hexagonal Br2 Er1 H1 (space group P6_3/mmc) / r²SCAN+D3(BJ) / mean atomic volume: 21.6 Å3/atom
tetragonal Se4 Ta1 (space group P4/mcc) / r²SCAN / bulk elastic modulus: 58 GPa
LaBiRuAlO6 (space group R3), at 6 GPa / BEEF-vdW / mean atomic volume: 11.7 Å3/atom
orthorhombic Be1 Hg2 Te4 Zn1 (space group Pmm2) / MACE-MPA-0 (machine-learned potential) / mean atomic volume: 31.2 Å3/atom
rhombohedral LaYO3 (lanthanum yttrium oxide) (space group R-3) / mBEEF / computed Eg^dir: 4.980 eV
rhombohedral Cu5 Ru1 (space group R32) / r²SCAN / product of resistivity and electron mean free path along the c direction: 18.27 10⁻¹⁶ Ω m²
TiGaSi (space group Cmcm), +2.4% biaxial strain in the (001) plane, other dimensions held / HSE06 / density of states within about 0.2 eV of the Fermi energy: 0.360 states/eV per atom / strain energy: 14.93 meV atom⁻¹ / average in-plane stress (σxx + σyy)/2 (tensile > 0): 6.410 GPa
Cs2TiSe3 (space group Cmcm), -2% biaxial strain in the (010) plane / PBEsol / softest optical mode frequency at q = 0 (negative if unstable): 24.86 cm^-1
rhombohedral Cd3 Se2 Te2 Zn1 (space group R3m) / PET-OMat-S (machine-learned potential) / formation enthalpy: -0.53 eV atom⁻¹
tetragonal Ag1 Al1 Se4 Si1 (space group I-4), uniaxial strain ∥ [001]: +1% / PET-OMAD-S (machine-learned potential) / strain energy: 0.257 meV atom⁻¹ / uniaxial stress σ (positive in tension): 0.352 GPa
trigonal Hg1 S2 Zn1 (space group P3m1) / PBEsol / softest optical mode frequency at q = 0 (negative if unstable): 21.42 cm^-1
tetragonal B1 In1 Sb2 (space group P-4m2), uniaxial strain ∥ [001]: -0.8% / r²SCAN / density of states within about 0.2 eV of the Fermi energy: 0.075 states/eV per atom / strain energy: 0.438 meV atom⁻¹ / uniaxial stress σ (positive in tension): -0.689 GPa
rhombohedral La2 O6 Sr1 Ti1 (space group R-3) / WC / mean atomic volume: 14.5 Å3/atom
monoclinic Ag2 Hg1 S1 Sn1 Te3 (space group Cm) / LDA / mean atomic volume: 29.7 Å3/atom
tetragonal Be1 Cd1 P4 Si2 (space group I-4) / PBEsol / εs: 12.4
rhombohedral Ge1 O3 Ti1 (space group R-3) / HSE06 (remark: doubtful: it relaxed to a cell whose proportions differ from the given one's by over 8%) / computed Eg^dir: 2.840 eV